Simulation summary

Crystal & Case & Functional & Shortest bismuth–carboxyl oxygen bond length [angstrom] & Maximum bond length d(Bi–O) to the ligand's carboxyl oxygen [angstrom] & Bond length from Bi to the ligand's alcohol OH [angstrom] & Shortest Bi–O(water) distance [angstrom] & max. bismuth–water bond length r(Bi–O$_{w}$) [angstrom] \\
\hline
aqueous [Bi(C6H6O7)(H2O)5]⁺ & distorted dodecahedral, singlet, ligand bound by 1 alcohol OH and 2 carboxyl O, protonated at carboxyl O and coordinated alcohol O; ligand, in any protonation state: citrate & B3LYP-D4/C-PCM with no outer waters & 2.296 & 2.301 & 2.489 & 2.522 & 2.680 \\